ScHCl (space group R-3m), sheet, 2 layers by r2SCAN+D3(BJ) → vertical distance between the top and bottom atoms 14.51 Å, average layer spacing d$_{avg}$ 8.780 Å